Calculated properties

According to ωB97X-D3(BJ), gaseous Se(OiPr)2⁻ (doublet, anion of: diisopropoxoselenium) has a Se Hirshfeld charge of -0.08 e, a Hirshfeld charge on each isopropoxo ligand of -0.46 e, a Hirshfeld spin on Se of 0.68 and a Hirshfeld spin population on each isopropoxo ligand of 0.16.